First-principles data

Formula & System & Method & Remark & Arrhenius activation energy of desorption of the gaseous product (250 °C) [eV] & Log10 of the rate constant of desorption of the gaseous product in s⁻¹ (250 °C) \\
\hline
a-SiO$_2$ (4.1 OH/nm²) & reaction O-H* + Ru(EtCp)2 → O-Ru(EtCp)* + EtCpH (Ru(EtCp)2 = bis(ethylcyclopentadienyl)ruthenium) at a full inhibitor layer of CF3COOH (bound by CF3COOH + OH* → C2O2F3* + H2O; 3.4 per nm²), less one molecule per cell,, supercell area 1.45 nm², p$_{gas}$ = 10 Pa & transition-state theory on rev-vdW-DF2//r²SCAN+rVV10 & not checked against measurements; one patch of a glass that a learned potential made; the separated products may be too high; the slab has a lower form; with estimated vibrations & 0.73 & 10.7 \\